DFT results

When In₃P₂As (Cm) (Cm ordering, 39% unlike pairs) is calculated with DFT (LDA) (remark: doubtful: it includes the strain energy of another functional's geometry), the ΔH_f is -0.2 eV atom⁻¹.
When CdSn3O4 (Cm) is calculated with rev-vdW-DF2 (remark: doubtful), the m_h* (harmonic average over directions) is 1.514 mₑ.
We ran DFT-r2SCAN on Au₂LiSb₂ (I4/mmm) (at p = 0.5 GPa) and found that its density of electronic states g(E) within roughly 0.2 eV on either side of the Fermi level is 0.230 states/eV per atom.
When MnMgO₂ (P4/mmm) is calculated with DFT-PBEsol (remark: not the ground state), the V/N is 10 Å^3/atom.